Simulation summary

[r2SCAN molecular dynamics] GaN(0001) with three F for every four top Ga atoms, recoil ejection of Ga from the surface, kick along the outward normal to the Ga atom, which has 3 Ga-N and 2 Ga-F bonds to the surface and lies 1.78 Å below the highest atom, 1.05 nm² cell at 0 K, one trajectory after a recoil of 15.05 eV: maximum restoring force on the Ga atom = 5.99 eV/Å, Ga rise at F_max = 0.89 Å, polar ejection angle θ as the Ga clears the surface = 12 degrees, lateral kinetic energy of the Ga atom as it clears the surface = 0.16 eV, kinetic energy of the substrate when Ga clears the surface = 1.98 eV, maximum atomic displacement in the slab as the Ga atom clears the surface = 0.88 Å